DFT results

MnRh5S in P4/mmm, no. 123
functional: r2SCAN meta-GGA
plasma frequency: 4.57 eV
root-mean-square Fermi velocity: 3.88 ×10⁵ m/s
ρ_0 × λ: 10.3 ×10⁻¹⁶ Ω m²
plasma frequency along the direction where it is lowest: 4.50 eV
largest intraband plasma frequency: 4.60 eV
electrical resistivity times electron mean free path (ρ·λ) for transport along the best axis: 10.2 ×10⁻¹⁶ Ω m²

Ni3Ti(PO4)4 in Pm, no. 6
functional: r2SCAN+U
plasma frequency: 0.58 eV
root-mean-square Fermi velocity: 1.39 ×10⁵ m/s
ρ_0 × λ: 224 ×10⁻¹⁶ Ω m²
plasma frequency along the direction where it is lowest: 0.31 eV
largest intraband plasma frequency: 0.85 eV
electrical resistivity times electron mean free path (ρ·λ) for transport along the best axis: 111 ×10⁻¹⁶ Ω m²

TlCuMnCl6 in C2, no. 5
functional: r2SCAN+U+rVV10
onset of opposite-spin states below the top of the valence band: 0.21 eV
energy separation between the spin-up and spin-down conduction band minima: 0.46 eV

Hf3Co in Imm2, no. 44
functional: r2SCAN meta-GGA
first-neighbor distance r(Hf–Co): 2.53 Å

CsYVS4 in P2_1/m, no. 11
functional: r2SCAN+rVV10
main component V_zz of the EFG tensor at Cs: -6.44 ×10²¹ V/m²
EFG asymmetry parameter η at the Cs site: 0.59
Cs quadrupolar coupling constant C_Q (absolute value): 0.534 MHz
highest nuclear quadrupole resonance frequency of cesium: 0.110 MHz
main component V_zz of the EFG tensor at Y: -6.06 ×10²¹ V/m²
EFG asymmetry parameter η at the Y site: 0.94

Si6O7Cl10 in P21/m
functional: r2SCAN+rVV10 shifted to the HSE06 gap
n(589 nm) at 15° from c: 1.59
n (E ∥ b, λ = 589 nm): 1.60
index of refraction at 24° to the a-axis for a wavelength of 589 nm: 1.67

Pd3Ag2Au4 in C2/m, no. 12
functional: r2SCAN meta-GGA
interband part of Im ε(ω) at a photon energy of 0.5 eV: 52
interband part of Im ε(ω) at a photon energy of 0.75 eV: 18
interband part of Im ε(ω) at a photon energy of 1 eV: 16
interband part of Im ε(ω) at a photon energy of 1.25 eV: 18
interband part of Im ε(ω) at a photon energy of 1.5 eV: 18
interband part of Im ε(ω) at a photon energy of 2 eV: 15

Cs4Rb2BiSb in P-6m2, no. 187
functional: r2SCAN+rVV10
in-plane (ab) electron effective mass: 0.20 m₀
m_e* along c: 0.17 m₀

HoNiP in P6_3/mmc, no. 194
functional: r2SCAN meta-GGA
modulus of rigidity: 69.6 GPa
tensile modulus: 178 GPa
Poisson's ratio σ: 0.28
ρ_calc: 8.54 g/cm^3
modulus of hydrostatic compression: 132 GPa
elastic anisotropy (universal index): 0.24

AgScSnTe3 in Cmcm, no. 63
functional: r2SCAN+rVV10
m_e*: 0.34 m₀

Ag2GeTe2Se in Cmc2_1, no. 36
functional: r2SCAN+rVV10 shifted to the HSE06 gap
refractive index n along [100] at λ = 589 nm: 3.07
n (E ∥ b, λ = 589 nm): 2.92
n (E ∥ c, λ = 589 nm): 3.60

C5H4Br2CuN in P2_1/c, no. 14
functional: r2SCAN+rVV10
elastic stiffness constant C44: 5.7 GPa
elastic stiffness constant C55: 4.1 GPa
elastic stiffness constant C66: 3.2 GPa
elastic stiffness constant C15: 0.4 GPa
elastic stiffness constant C25: 0.3 GPa
elastic stiffness constant C35: -1.4 GPa

Ag6SiF12 in R-3, no. 148
functional: r2SCAN meta-GGA
elastic stiffness constant C11: 75.2 GPa
elastic stiffness constant C12: 59.1 GPa
elastic stiffness constant C13: 51.1 GPa
elastic stiffness constant C33: 75.7 GPa
elastic stiffness constant C44: 3.8 GPa
elastic stiffness constant C14: -0.7 GPa

Co4Ga3Ge in R3, no. 146
functional: r2SCAN meta-GGA
PDOS(E_F) of cobalt 3d orbitals per eV per atom of Co: 1.34
PDOS(E_F) of gallium 4s orbitals per eV per atom of Ga: 0.033
PDOS(E_F) of gallium 4p orbitals per eV per atom of Ga: 0.13
PDOS(E_F) of germanium 4s orbitals per eV per atom of Ge: 0.031
PDOS(E_F) of germanium 4p orbitals per eV per atom of Ge: 0.12

Sr3CaMnTi3O12 in Pma2, no. 28
functional: r2SCAN+U shifted to the HSE06 gap
theoretical onset energy in excess of the band gap E_g: 0.36 eV
energy at which direct absorption first reaches 10 per micrometre: 3.77 eV
direct contribution to the absorption coefficient at 589 nm: 0.00 per μm
theoretical maximum power conversion efficiency of a 0.5 μm thick solar cell from direct absorption: 6.2 %

CaV2O(PO4)2 in Pnma, no. 62
functional: r2SCAN+U
first-neighbor distance r(P–O): 1.51 Å
first-neighbor distance r(V–O): 1.89 Å
first-neighbor distance r(Ca–O): 2.36 Å

Li3Nd2HoS6 in C2/m, no. 12
functional: HSE06 hybrid DFT
remark: 4f levels left out
theoretical lowest direct bandgap: 3.19 eV

Ag3ThI2Cl6 in C2/m, no. 12
functional: r2SCAN+rVV10
formation energy per atom: -1.27 eV/atom

Y3Co7Si2 in R-3m
functional: r2SCAN meta-GGA
plasma frequency: 2.06 eV
root-mean-square Fermi velocity: 1.93 ×10⁵ m/s
ρ_0 × λ: 24.9 ×10⁻¹⁶ Ω m²
plasma frequency along the direction where it is lowest: 1.68 eV
largest intraband plasma frequency: 2.66 eV
electrical resistivity times electron mean free path (ρ·λ) for transport along the best axis: 17.4 ×10⁻¹⁶ Ω m²

RbAg3Br6 in P1, no. 1
functional: r2SCAN+rVV10
electron occupation of the 4p subshell per rubidium atom: 6.0
occupied Rb 4p band center relative to the Fermi level: -9.77 eV
electron occupation of the 4d subshell per silver atom: 9.7
occupied Ag 4d band center relative to the Fermi level: -3.19 eV
electron occupation of the 4p subshell per bromine atom: 5.5
occupied Br 4p band center relative to the Fermi level: -2.21 eV

Yb2AmSbO6 in P2_1/c, no. 14
functional: r2SCAN meta-GGA
theoretical lowest direct bandgap: 0.05 eV
theoretical band gap including spin-orbit coupling: 0.00 eV

CaBi2IrO8 in Cmmm, no. 65
functional: r2SCAN meta-GGA
first-neighbor distance r(Ir–O): 1.94 Å
first-neighbor distance r(Bi–O): 2.14 Å
first-neighbor distance r(Ca–O): 2.23 Å

Ca2LaZn2Si2 in R-3m, no. 166
functional: r2SCAN+rVV10
La quadrupolar coupling constant C_Q (absolute value): 12.3 MHz
highest nuclear quadrupole resonance frequency of lanthanum: 2.63 MHz
main component V_zz of the EFG tensor at Zn: 5.75 ×10²¹ V/m²
EFG asymmetry parameter η at the Zn site: 0.00
Zn quadrupolar coupling constant C_Q (absolute value): 17.0 MHz
highest nuclear quadrupole resonance frequency of zinc: 5.09 MHz

D022 VAl3 in I4/mmm
functional: r2SCAN meta-GGA
bulk elastic modulus: 132 GPa

UFeGeN in P4/nmm
functional: r2SCAN meta-GGA
formation energy per atom: -0.83 eV/atom

MgRh4Zn2Ga in P4/mmm, no. 123
functional: r2SCAN meta-GGA
intensity reflection coefficient at 450 nm: 50 %
intensity reflection coefficient at 550 nm: 49 %
intensity reflection coefficient at 633 nm: 48 %
intensity reflection coefficient at 650 nm: 48 %

LaAgGa6 in P4/mmm, no. 123
functional: r2SCAN meta-GGA
electron occupation of the 5d subshell per lanthanum atom: 2.1
occupied La 5d band center relative to the Fermi level: -2.75 eV
electron occupation of the 4f subshell per lanthanum atom: 0.2
occupied La 4f band center relative to the Fermi level: -1.44 eV
electron occupation of the 4d subshell per silver atom: 9.6
occupied Ag 4d band center relative to the Fermi level: -6.04 eV

MnRh5S8 in F-43m, no. 216
functional: r2SCAN meta-GGA
magnetic moment per atom: 0.14 μB/atom

K3BSe3 in C2/c, no. 15
functional: r2SCAN+rVV10
energy above the ground-state hull: 12 meV/atom
cohesive energy: 3.52 eV/atom
ρ_calc: 2.91 g/cm^3

L12 Pd3Sn
functional: r2SCAN meta-GGA
main component V_zz of the EFG tensor at Sn: 0.00 ×10²¹ V/m²

Ca2NiRhO6 in C2/m, no. 12
functional: r2SCAN+U
VB1–VB2 splitting in the spin channel of the VBM: 0.00 eV

NaSr2WO6 in P2_1/c, no. 14
functional: r2SCAN meta-GGA
main component V_zz of the EFG tensor at Na: -0.49 ×10²¹ V/m²
EFG asymmetry parameter η at the Na site: 0.97
Na quadrupolar coupling constant C_Q (absolute value): 1.24 MHz
highest nuclear quadrupole resonance frequency of sodium: 0.712 MHz
main component V_zz of the EFG tensor at Sr: -3.55 ×10²¹ V/m²
EFG asymmetry parameter η at the Sr site: 0.18